crystal	theory	remark	density of the dielectric [g/cm³]	electronic dielectric constant of the gate insulator
Al₀.₇Sn₀.₃ON₀.₄₃ on gallium nitride	r²SCAN	a learned potential made the glass	4.19	3.88
Y₀.₅Zr₀.₅O₁.₀₇N₀.₄₆ on 4H-SiC	r²SCAN	a learned potential made the glass	5.12	4.96
amorphous Nb0.8Sc0.2O2.3 on GaN	r²SCAN	a learned potential made the glass	3.40	3.50
Al₀.₇Sn₀.₃O₁.₆₅ on gallium nitride	r²SCAN	a learned potential made the glass	4.14	3.10
Al₂Hf₂O₇ on gallium nitride	r²SCAN	a learned potential made the glass	6.54	3.52
indium oxide on gallium nitride	r²SCAN	a learned potential made the glass	6.76	4.66
La₀.₇Zr₀.₃ON₀.₄₃ on 4H-SiC	r²SCAN	a learned potential made the glass	5.67	4.91
amorphous Sr0.6Y0.4O1.2 on 4H-SiC	r²SCAN	a learned potential made the glass	4.46	3.41
Nb₀.₈Zr₀.₂O₂.₄ on 4H-SiC	r²SCAN	a learned potential made the glass	3.65	3.72
amorphous Sr0.9Zr0.1O1.1 on 4H-SiC	r²SCAN	a learned potential made the glass	4.19	3.26
Al₀.₅Si₀.₅O₀.₃₉N₀.₉₁ on gallium nitride	r²SCAN	a learned potential made the glass	2.69	3.42
amorphous Al0.5Er0.5O1.09N0.27 on GaN	r²SCAN	a learned potential made the glass	6.29	3.61